## Ga$_5$CuSc$_6$ in Cmmm
r2SCAN results
average Bader charge of Sc: 1.41 e
average Bader charge of Cu: -1.18 e
average Bader charge of Ga: -1.45 e

## ThKCs$_2$At$_6$ in P4/mmm
r2SCAN+rVV10 results
mean atomic volume: 55.2 Å3/atom

## RhSrSb in P2$_1$/c
r2SCAN+rVV10 results
N(E$_F$) with SOC: 0.25 per eV per atom

## C$_8$H$_{18}$MnN$_{16}$O$_6$ in P$\bar{1}$
r2SCAN+rVV10 shifted to the HSE06 gap results
refractive index n (λ → ∞): 1.72
optical dielectric constant: 2.95
n at 589 nm: 1.76
long-wavelength birefringence: 0.477
Δn at 589 nm: 0.542
constringence: 24